Simulation summary

crystal & system & method & remark & solute segregation energy from the preferred site in bulk rhodium (negative for binding) [eV] \\
\hline
Sc diffusion along the Σ11 (113)[1-10] symmetric tilt grain boundary in fcc Rh & - & RPBE & the same calculation in r2SCAN missed its lab check & -0.24 \\
F diffusion along the coincidence interface of Rh(111) with two sheets of graphene & near-coincidence match of 13:16 surface cells, in-plane rotation 13.9°, misfit accommodated by straining graphene -1.6% and -1.6% & rev-vdW-DF2 & the same calculation in r2SCAN missed its lab check; an idealized interface & -3.06 \\
tellurium interfacial diffusion at the coincidence-lattice interface of Rh(111) against Al-terminated Al₂O₃(0001) in its α phase & surface cell ratio 3:1, misorientation 30°, ε1 = -2.2% and ε2 = -2.2% in Al₂O₃ & PBEsol & the same calculation in r2SCAN missed its lab check; an idealized interface; the cell's two interfaces act on each other across the thin layer & -0.79 \\